| Formula | Theory | Remark | Result |
|---|---|---|---|
| CH3 on Se's site in free-standing monolayer 2H-MoSe2 | rev-vdW-DF2 | the same atoms are lower as another defect; not checked against measurements | formation energy when neutral (from graphite, H2 gas and solid Se) 2.89 eV |
| F on S's site beside a vacancy of S across the layer in free-standing monolayer 2H-WS2 | r2SCAN+rVV10 | the same atoms are lower as another defect; not checked against measurements | formation energy when neutral (from F2 gas and α-S) 2.62 eV |
| NH2 on Te's site in free-standing monolayer 2H-MoTe2 | rev-vdW-DF2 | a lower bound, as the guest's own compounds aren't counted; not checked against measurements | formation energy when neutral (Mo-rich, with N from N2 gas and H from H2 gas) 0.22 eV; formation energy when neutral (Te-rich, with N from N2 gas and H from H2 gas) 0.49 eV |
| adsorbed F atom on an isolated WSe2 monolayer (2H polytype) with both in-plane lattice constants expanded by 4% | rev-vdW-DF2 | not checked against measurements | formation energy when neutral (from F2 gas) -0.77 eV |